First-principles data

Ba3 Mo2 O18 P4 in P-1, #2; r2SCAN+U; net magnetic moment: 0.07 μB/atom
Ba2 Ni1 P1 in Imm2, #44; r2SCAN+rVV10; net magnetic moment: 0.25 μB/atom